DFT results

Within PW91, a two-dimensional structure of SnZrS4 is found to have a calculated smallest direct gap of 0.836 eV.

rhombohedral Al2PSb (No. 160) was studied in DFT-PBE, where its volume equals 25.2 Å³/atom.

Within PBE0, tetragonal HgCdS2 (No. 115) is found to have a calculated band gap of 1.70 eV.

Ba2SnTiO6 (P4mm) (+4.5% shear strain between [001] and [100]) was studied in GW (G₀W₀@PBE), where its calculated band gap equals 4.15 eV.